Simulation summary

BN (F-43m, No. 216), substitutional Cr on the B site (Cr$_{\mathrm{B}}$), charge -1, spin 2, about Cs symmetry, nucleus: B with 4 N at 1.49 to 1.59 Å, 2.6 Å from the atom with the most spin, mean of 4 alike by r2SCAN on HSE06 geometries → ¹¹B nuclear quadrupole coupling eQV_zz/h -0.61 MHz, Voronoi spin population of the atom 0.027 electrons